Formula	System	Functional	Remark	Isotropic part of the ⁸⁹Y hyperfine tensor [MHz]	A_dip(⁸⁹Y) (A∥ = A_iso + 2A_dip) [MHz]
cubic Y2O3	F-Zr pair (F_{O}–Zr_{Y}), charge -1, spin 1/2, on the Y site with 6 O at a mean 2.28 Å, about C1 symmetry, nucleus: Y with 6 O at 2.24 to 2.39 Å, 3.77 Å from the atom with the most spin	hybrid DFT (HSE06)	hardly checked against measurements for such a metal; the orbital term is left out, and may be large; the isotropic part lacks core polarization	-26.9	-3.00